compound  space group  case  functional  remark  result
Cs2ThCl4IBr  Cm  -  DD-PBE0  -  calculated bandgap 6.86 eV
antiperovskite Co3InN  -  -  GGA-PBEsol  -  lowest optical phonon frequency at Γ (imaginary shown as negative) 163.0 cm⁻¹
LaZnGa  Imm2  -  r2SCAN+D3(BJ)+SOC  -  volume per atom 22.0 Å³/atom
ordered Si0.5Sn0.5  R-3m  under uniaxial strain of -0.5% in the [0001] direction  OFR2  -  volume per atom 26.6 Å³/atom
ZrPt2S2Se4  Cm  -  r2SCAN+D3(BJ)  -  conduction-band effective mass 0.43 mₑ
TiB3N4  Pm  -  HSE  -  enthalpy of formation -0.99 eV atom⁻¹
MgCd3S2Se2  R3m  -2% (0001) biaxial strain  r²SCAN  -  lowest optical phonon frequency at Γ (imaginary shown as negative) 55.43 cm⁻¹
scandium nitride Sc3N2  R-3m  -  GGA-PBEsol  -  volume per atom 13.9 Å³/atom
BaScGa  P4/nmm  -  SevenNet-l3i5 (machine-learned potential)  doubtful: it relaxed to a cell whose proportions differ from the given one's by over 8%; without LO-TO splitting  maximum zone-center phonon frequency (no LO-TO splitting) 223 cm⁻¹
intermetallic Ni2PtPd  P4/mmm  -  SevenNet-0 (machine-learned potential)  -  second-order elastic constant C44 93.34 GPa; Poisson's ratio (Hill) 0.371; longitudinal wave velocity of the polycrystalline aggregate 4.667 km/s; aggregate shear-wave velocity VS 2.116 km/s; Debye temperature (elastic) 299.3 K
calcium tin telluride CaSn5Te6  C2/m  -  r²SCAN  without LO-TO splitting  maximum zone-center phonon frequency (no LO-TO splitting) 165 cm⁻¹
WReS3Se  P3m1  -  rVV10  -  volume per atom 19.0 Å³/atom
intermetallic Mn2NiPt9  P-3m1  -  HSE  -  magnetic moment 1.03 μB/atom
calcium hafnium nitride CaHfN2  I-42d  -  GGA-PBEsol  -  enthalpy of formation -1.47 eV atom⁻¹
intermetallic Ti2TaPb  P4/mmm  -  GGA-PBEsol  -  Debye temperature (elastic) 300.7 K
Cs4SiGeS6  Cm  -  HISS  -  calculated bandgap 4.12 eV